First-principles data

PBE0-D3(BJ) gives gaseous MoCl5(NH3) a total dipole moment of 3.23 D, an energy of the highest occupied molecular orbital of -7.36 eV, a calculated HOMO/LUMO gap, ΔEH-L of 2.54 eV, a ZPE of 121.2 kJ/mol, an entropy at 298 K and standard pressure of 443 J/(mol K) and an ω of the strongest IR band (harmonic) of 378 1/cm.
DFT (PBEsol) gives the band of the scissor of SiH2 bonded to Ge and Si (mixed with the scissor of SiH2 bonded to Si; one mode per cell) at the reacting site after the step Si2H6(g) → Si2H5* + H* (at the two atoms of one dimer (bare Si and bare Ge)) on clean Si(001)-2×1 (2.4 nm² cell) (remark: not checked against measurements; the product may have lower forms; rough, from few k-points) an absolute IR intensity A per cell (E ∥ surface, both directions summed) of 76 km/mol.
r2SCAN with HSE06 band edges + a polaron self-interaction correction predicts that Al on Ga's site in alpha-Ga2O3 (space group R-3c) (remark: such peaks were too low in GaN) has a peak emission energy Eem for electron capture at charge +1 (if radiative) of 2.54 eV.
hybrid DFT (HSE06) gives B substitutional at the Se site of freestanding single-layer InSe (remark: such values missed their lab check) a (+1/0) level relative to the valence band maximum of 0.78 eV, a (+1/0) level's depth below the conduction band minimum of 1.49 eV, a (+1/0) transition level referenced to vacuum of -5.65 eV, a (0/-1) level relative to the valence band maximum of 1.30 eV, a (0/-1) level's depth below the conduction band minimum of 0.97 eV and a (0/-1) transition level referenced to vacuum of -5.13 eV.
rev-vdW-DF2 gives SiMe3F adsorbed on bare NiSi(010), in the setting Pnma, whose b is the shortest axis (molecular adsorption, coverage 0.89 nm⁻²) (remark: not checked against measurements; the thin slab distorts; the surface is metastable, as it has a lower form; at best metastable, as a reacted form is lower in r2SCAN+rVV10) an E_slab+ads − E_slab − E_ads,free of -0.39 eV.
PBEsol ΔSCF on r2SCAN geometries gives substitutional F on the S site next to substitutional O on the S site in 2H-MoS2 (2H polytype, at the measured lattice, charge +1, atom: F with 3 Mo at 2.21 to 2.22 Å and 1 O at 2.38 Å, part of the defect) (remark: such values missed their lab check, which had only other elements) a F 1s core-level shift with respect to F_S in the -1 charge state of 2.36 eV.
DFT (PBEsol) predicts that a free-standing [110] NW (diameter 1.95 nm) of Pt (space group Fm-3m, No. 225) (55 atoms/cell, 300 K, I ∥ wire axis, site-projected within atomic spheres) (remark: the k-mesh may miscount a channel) has a G_undercoordinated/G_total (ballistic) of 37.0 %.
rev-vdW-DF2 gives Ta in place of one W atom 3.1 Å below the W(100) surface a height of Ta relative to the top atomic plane of the clean surface of -3.06 Å, an off-center displacement of Ta of 0.01 Å, a shortest d(Ta–W) of 2.75 Å, a net Bader charge of Ta of 0.72 e and a maximum host-atom displacement of 0.02 Å.
DFT (r2SCAN) gives an O atom (bonded to 1 In and 3 Zn; 2.94 Å from the defect) at an O vacancy holding two H (charge 0; as two H on metals; the missing O was bonded to 2 In, 1 Ga and 1 Zn; nearest metals Zn at 2.0 Å, Ga at 2.4 Å, In at 2.5 Å, In at 2.5 Å and Ga at 3.3 Å) in amorphous InGaZnO4 of low density (4.75 g/cm³) (remark: not checked against measurements; a learned potential made the glass; with the core hole its sign may differ) an initial-state O 1s binding energy relative to the average for oxygen in the defect-free film of -0.25 eV and an initial-state O 1s core-level binding energy shift relative to the same atom in the defect-free structure of -0.01 eV.
transition-state theory with Eckart tunneling on PBE0-D3(BJ)//ωB97X-D3(BJ) gives the metathesis reaction SiH(CH3)3 + BH3 → SiH2(CH3)2 + BH2CH3 in the gas phase (remark: not checked against measurements) a log₁₀ of the second-order rate constant (cm³ molecule⁻¹ s⁻¹) in the infinite-pressure limit at 100 °C of -18.3, a log₁₀ of the second-order rate constant (cm³ molecule⁻¹ s⁻¹) in the infinite-pressure limit at 200 °C of -17.4, a log₁₀ of the second-order rate constant (cm³ molecule⁻¹ s⁻¹) in the infinite-pressure limit at 300 °C of -16.7 and a log₁₀ of the second-order rate constant (cm³ molecule⁻¹ s⁻¹) in the infinite-pressure limit at 400 °C of -16.2.
DFT (r2SCAN) gives C (interstitial) at the (110) RuAl // (0001) Ti coincidence interface (1.26 nm² of interface per solute atom, supercell with 10:18 surface cells, rotation angle 5.3°, in-plane strains in Ti of -2.2% and -4.2%) (remark: not checked against measurements; an idealized interface, with no sites tried inside the Ti) a segregation energy for the energetically preferred site, interstitial solute in bulk RuAl as reference (negative = stable segregation) of -1.59 eV.
rev-vdW-DF2//r2SCAN+rVV10 predicts that the etch step *TaBr3 + *Br → TaBr4(g) (the Ta is an adatom, and takes Br from the terrace) on Ta(110) with 3.3×10¹⁴ cm⁻² Br adsorbed on the terrace (A = 1.23 nm² per surface cell) (remark: not checked against measurements) has a ΔE_reaction (product adsorbed, most stable form found) of 0.24 eV.